First-principles data

With HSE06, we obtain for the (10-10) surface of K4ZnSb2 (space group R-3m) (5.1 Å film) a VBM depth below vacuum of 2.1 eV.